Calculated properties

compound & symmetry & method & remark & formation energy referenced to the R3m phases of CaTlSCl and CaTlSBr [meV/atom] \\
\hline
Br$_{3}$Ca$_{4}$ClS$_{4}$Tl$_{4}$ & R3m, no. 160 & vdW-DF-C09 & doubtful: it includes the strain energy of another functional's geometry & 0.826 \\